{"compound": "(001)-oriented silicon with a chemisorbed hydrogen adlayer (2×1 reconstruction)", "system": "reaction GeCl2(g) + H* → GeHCl2* (insertion in a surface bond) at a surface Si atom, A_cell = 2.36 nm²", "method": "HSE06-D3(BJ)//r2SCAN+rVV10", "remark": "not checked against measurements", "adsorption energy before reaction (negative if bound) [eV]": -0.74, "reaction energy (from the separated reactants to the product) [eV]": -1.17}